Calculated properties

Q: What does HSE06+D3 give for HfZrSnSe6 (R-3, no. 148) (R-3 ordered phase, 100% dissimilar pairs)?
A: The volume per atom is 26.4 Å^3/atom.

Task: estimate the PBEsol result for Sr4ZnCdSn4O2S12 (P-4) (on the lattice of Sr4ZnCdGe4O2S12).
Answer: theoretical direct band gap 1.895 eV